{"formula": "CaMgAg5", "sg": "I-4m2", "case": "Cd substituting for Mg, 1 in 4", "xc": "r2SCAN", "DOS within ~0.4 eV of EF [states/eV per atom]": 0.342}